Simulation summary

rock salt-type AlN:Ca,Si (8.33% Ca, 8.33% Si, relative to all cations) (zero pressure, one Al40Ca4Si4N48 SQS) was studied in r2SCAN+rVV10, where its effective coordination number of N equals 5.7 and its mean bond length at N sites equals 2.031 Å.
Within r2SCAN+rVV10, layered hexagonal (held flat) Al0.67Sc0.33N with B on 16.7% of the cation sites (clamped to the wurtzite phase's (0001) plane at -1% biaxial strain, one quasi-random Al24Sc16B8N48 cell) is found to have an effective coordination number of N of 2.4 and a mean bond length at N sites of 1.715 Å.
Within r2SCAN+rVV10, (Sr, Si)-codoped w-AlN with Sr on 4.17% and Si on 4.17% of cation sites (zero pressure, one Al44Sr2Si2N48 SQS) is found to have an effective coordination number of N of 3.8 and a mean bond length at N sites of 1.888 Å.
Within r2SCAN+rVV10, wurtzite-type Al0.67Sc0.33N doped with silicon on 4.17% of the cation sites and carbon on 4.17% of the anion sites (zero pressure, one Al30Sc16Si2C2N46 SQS) is found to have an effective coordination number of N of 3.7, a mean bond length at N sites of 1.937 Å, an effective coordination number of C of 3.9 and a mean bond length at C sites of 1.991 Å.